{"formula": "wurtzite ZnO", "sg": "P63mc", "case": "Al on Zn's site next to Sn on Zn's site, charge +1, Cs symmetry, local vibrational mode: the highest of 7, mainly a stretch of O-Al", "xc": "r²SCAN", "remark": "its lab check passed, but had no case like this; the structure may be metastable in r2SCAN", "harm. freq. [1/cm]": 729, "¹⁸O-labelled mode wavenumber in the harmonic approximation (label replacing one ¹⁶O at 1.76 Å from the Al of the defect) [1/cm]": 706}
{"formula": "Si on Ga's site with added H near the interface of Si3N4 on the polar faces of GaN", "case": "3.3 Å into the GaN from its (0001) gallium-face interface with Si₃N₄ (interface 1)", "xc": "HSE06", "remark": "one site in one model; the passivant doesn't stay bonded at the defect; its depth differs with its charge; this method missed its lab check", "a_iso (69Ga, atom with the most spin, q = +1) [MHz]": 2517.0}
{"formula": "Ge", "case": "B_Ge–Fᵢ center, Cs-symmetric defect with net charge 0, using measured cell parameters", "xc": "r²SCAN", "defect bond length d_F-B from a single-k-point calculation in the 64-site supercell [angstrom]": 1.485, "net integrated spin magnetization [μ_B]": 0}
{"formula": "hcp Ru(0001) / 4 atomic planes of hcp Ti(0001) / CsCl-type RuAl(110) junction", "case": "stack listed bottom to top, 12:10:6 surface unit cells, maximum strain 3.7%, twist between close-packed rows of successive crystals 27° then 21°", "xc": "r²SCAN", "remark": "this method missed its lab check; an idealized interface", "work of adhesion (between the lower Ru and the Ti) [J/m²]": 5.08, "work of adhesion (W_adh) of the upper RuAl to the Ti interlayer [J/m^2]": 4.51}